Calculated properties

Ba$_2$BiSbO$_6$(10-14) [R-3]/CdZnTe$_2$(112) [P-4m2] [zincblende (110)]; r²SCAN+rVV10 with HSE06 band edges (remark: this method missed its lab check); conduction offset (film less substrate) -0.24 eV
Pnma BaH2(100) on Pm-3m KZnF3(100); r²SCAN+rVV10 with HSE06 band edges (remark: this method missed its lab check); conduction offset (film less substrate) -0.31 eV
Ba$_2$BiSbO$_6$(0001) [R-3]/Cu$_2$CdGeS$_4$(110) [Pmn2$_1$]; r²SCAN+rVV10 with HSE06 band edges (remark: this method missed its lab check); conduction offset (film less substrate) 0.44 eV
PbClF(001) [P4/nmm]/CdZnTe$_2$(001) [P-4m2] [zincblende (100)]; r²SCAN+rVV10 with HSE06 band edges (remark: this method missed its lab check); conduction offset (film less substrate) -0.77 eV
Pca21 CoAsS(010) on P4/nmm PbClF(001); r²SCAN+rVV10 with HSE06 band edges (remark: this method missed its lab check); conduction offset (film less substrate) -0.12 eV
SrZrO$_3$(100) [Pm-3m]/PbTe(100) [Fm-3m]; r²SCAN+rVV10 with HSE06 band edges (remark: this method missed its lab check); conduction offset (film less substrate) 2.49 eV
SrMg$_2$Sb$_2$(10-11) [P-3m1]/Bi$_2$O$_3$(010) [P2$_1$/c]; r²SCAN+rVV10 with HSE06 band edges; conduction offset (film less substrate) 0.53 eV
PbS(100) [Fm-3m]/Rb$_2$S$_5$(001) [P2$_1$2$_1$2$_1$]; r²SCAN+rVV10 with HSE06 band edges (remark: this method missed its lab check); conduction offset (film less substrate) -1.32 eV
In$_2$S$_3$(001) [I4$_1$/amd]/Bi$_2$GeO$_5$(100) [Cmc2$_1$]; r²SCAN+rVV10 with HSE06 band edges (remark: this method missed its lab check); conduction offset (film less substrate) -0.12 eV
PbS(110) [Fm-3m]/Lu$_2$O$_3$(110) [Ia-3]; r²SCAN+rVV10 with HSE06 band edges (remark: this method missed its lab check); conduction offset (film less substrate) -3.00 eV
Si(111) [Fd-3m]/K$_2$PdCl$_6$(111) [Fm-3m]; r²SCAN+rVV10 with HSE06 band edges (remark: this method missed its lab check); conduction offset (film less substrate) -0.18 eV
PbS(100) [Fm-3m]/ZnS(110) [F-43m]; r²SCAN+rVV10 with HSE06 band edges (remark: this method missed its lab check); conduction offset (film less substrate) -1.40 eV